Q: What does r²SCAN give for hexagonal Ho5Ru19P12 [P-62m]?
A: The 5d-projected local density of states at the Fermi level per eV per holmium atom is 0.35, the 4d-projected local density of states at the Fermi level per eV per ruthenium atom is 0.56 and the 3p-projected local density of states at the Fermi level per eV per phosphorus atom is 0.12.

Q: What does r²SCAN give for rhombohedral CuAg4S2 [R-3m]?
A: The 3d-projected local density of states at the Fermi level per eV per copper atom is 0.29, the 4d-projected local density of states at the Fermi level per eV per silver atom is 0.057 and the 3p-projected local density of states at the Fermi level per eV per sulfur atom is 0.49.

Q: What does r²SCAN give for trigonal CoCr4Te8 [P-3m1]?
A: The logarithmic volume derivative of the magnetic moment is 0.52 and the bulk modulus is 41.7 GPa.

Task: estimate the r²SCAN result for TiNb2Zn [P4mm].
Answer: bare Drude plasma energy 3.94 eV, lowest principal unscreened plasma frequency 3.04 eV, first (lowest) plasmon energy 18.70 eV, plasmonic figure of merit −ε′/ε″ at 633 nm 0.13, solar absorptance at zero transmittance 37 % and luminous transmittance T_lum for a 10 nm thin film 19 %